* rutile-structured TiO2 with 2 yttrium substituted for titanium and 1 missing oxygen atom per 8 formula units, single-domain (110) thin film coherent with MoO2, at 0 K and constant strain, energetically preferred among sampled configurations, C2 structure, axes a ≤ b of the rutile parent cell: PBEsol (remark: the same calculation in r2SCAN+rVV10 missed its lab check; the rutile cell is partly reconstructed; functionals give different space groups; for one orientation of the dopants; undoped rutile TiO2 comes out much too soft) smallest principal component of the static permittivity tensor 10.3, intermediate principal static relative permittivity 25.8, highest principal value of the static permittivity tensor 75.8
* perovskite-phase SrTiO3, (110) film clamped to the lattice of SrMoO3, space group Cc, pseudocubic axes a ≤ b, single domain at 0 K and fixed strain: LDA (remark: the same calculation in r2SCAN+rVV10 missed its lab check; the cell is polar, so this may be a frozen ferroelectric's response; omits the quantum motion that keeps real SrTiO3 non-polar) smallest principal component of the static permittivity tensor 135, intermediate principal static relative permittivity 264, highest principal value of the static permittivity tensor 494
* rutile-structured TiO2 with 2 aluminum substituted for titanium and 1 missing oxygen atom per 8 formula units, lowest arrangement found, (110) film strained 50% of the way to the lattice of MoO2, space group Cm, the ideal rutile cell's axes a ≤ b, single domain at 0 K and fixed strain: LDA (remark: the same calculation in r2SCAN+rVV10 missed its lab check; the cell is polar, so this may be a frozen ferroelectric's response; undoped rutile TiO2 comes out much too soft) smallest principal component of the static permittivity tensor 43.1, intermediate principal static relative permittivity 51.7, highest principal value of the static permittivity tensor 102
* rutile TiO2 supercell (8 formula units) with 1 Al substituting for Ti and 1 F for O, single-domain (110) thin film coherent with SnO2, at 0 K and constant strain, energetically preferred among sampled configurations, P1 structure, axes a ≤ b of the rutile parent cell: r2SCAN+rVV10 with PBEsol's Born charges and ε∞ (remark: this method missed its lab check; the cell is polar, so this may be a frozen ferroelectric's response; undoped rutile TiO2 comes out much too soft) smallest principal component of the static permittivity tensor 36.3, intermediate principal static relative permittivity 40.5, highest principal value of the static permittivity tensor 84.3
* rutile-structured TiO2 with 2 lanthanum substituted for titanium and 1 missing oxygen atom per 8 formula units, (101) film commensurately strained to a SnO2 substrate, minimum-energy configuration among those examined, P1, ideal rutile crystal axes, single domain, 0 K, all strains held constant: LDA (remark: the same calculation in r2SCAN+rVV10 missed its lab check; the rutile cell is probably only metastable; the rutile cell is partly reconstructed; for one orientation of the dopants; undoped rutile TiO2 comes out much too soft) smallest principal component of the static permittivity tensor 14.4, intermediate principal static relative permittivity 23.2, highest principal value of the static permittivity tensor 28.2
* Ba-substituted perovskite SrTiO3 (1 Ba on Sr sites per 8 formula units), R3m symmetry, cell clamped at its zero-stress size and shape, pseudocubic a ≤ b ≤ c, single domain, T = 0 K: r2SCAN+rVV10 with PBEsol's Born charges and ε∞ (remark: this method missed its lab check; functionals disagree over twofold along one direction; functionals disagree on how polar it is; the cell is polar, so this may be a frozen ferroelectric's response; omits the quantum motion that keeps real SrTiO3 non-polar) smallest principal component of the static permittivity tensor 181, intermediate principal static relative permittivity 406, highest principal value of the static permittivity tensor 406
* rutile TiO2 with 2 Al for Ti and 1 O vacancy in 16 formula units, lowest arrangement found, (100) film at -1% biaxial strain, space group Cm, the ideal rutile cell's axes, single domain at 0 K and fixed strain: LDA (remark: the same calculation in r2SCAN+rVV10 missed its lab check; the rutile cell can't hold a distortion that may lower it; undoped rutile TiO2 comes out much too soft) smallest principal component of the static permittivity tensor 54.4, intermediate principal static relative permittivity 88.3, highest principal value of the static permittivity tensor 218
* dysprosium- and tantalum-doped TiO2 anatase (1 Dy and 1 Ta in place of titanium in 8 formula units), most stable configuration found, fully relaxed cell, monoclinic Cm, parent anatase axes with a ≤ b, monodomain, constant strain, T = 0 K: LDA (remark: the same calculation in r2SCAN+rVV10 missed its lab check; a very soft mode makes the permittivity uncertain along one axis; functionals disagree on whether it's polar; the cell is polar, so this may be a frozen ferroelectric's response) smallest principal component of the static permittivity tensor 21.7, intermediate principal static relative permittivity 48.8, highest principal value of the static permittivity tensor 127
* perovskite SrTiO3:Mg,Ta (1 Mg_Ti + 2 Ta_Ti per 8 f.u.), lowest-energy config. found, stress = 0, SG P4, pseudocubic a ≤ b ≤ c, single domain, 0 K, const. strain: LDA (remark: the same calculation in r2SCAN+rVV10 missed its lab check; the cell is polar, so this may be a frozen ferroelectric's response; omits the quantum motion that keeps real SrTiO3 non-polar) smallest principal component of the static permittivity tensor 53.7, intermediate principal static relative permittivity 277, highest principal value of the static permittivity tensor 277
* perovskite-phase PbZrO3, R3c symmetry, cell clamped at its zero-stress size and shape, pseudocubic a ≤ b ≤ c, single domain, T = 0 K: LDA (remark: not checked against measurements; the cell is polar, so this may be a frozen ferroelectric's response) smallest principal component of the static permittivity tensor 45.5, intermediate principal static relative permittivity 77.9, highest principal value of the static permittivity tensor 78.6
* perovskite-phase CaHfO3, single-domain (110) film, +2% biaxial epitaxial strain, Pnma, apc ≤ bpc, at 0 K and constant strain: LDA (remark: not checked against measurements) smallest principal component of the static permittivity tensor 23.6, intermediate principal static relative permittivity 25.0, highest principal value of the static permittivity tensor 57.2
* Ba-substituted perovskite SrTiO3 (1 Ba on Sr sites per 4 formula units), (001) film at 0% biaxial strain, space group Pm, pseudocubic axes a ≤ b, single domain at 0 K and fixed strain: LDA (remark: the same calculation in r2SCAN+rVV10 missed its lab check; a very soft mode makes the permittivity uncertain normal to the film; functionals disagree over twofold along one direction; for one orientation of the dopants; the cell is polar, so this may be a frozen ferroelectric's response; its symmetry isn't settled; omits the quantum motion that keeps real SrTiO3 non-polar) smallest principal component of the static permittivity tensor 261, intermediate principal static relative permittivity 490, highest principal value of the static permittivity tensor 600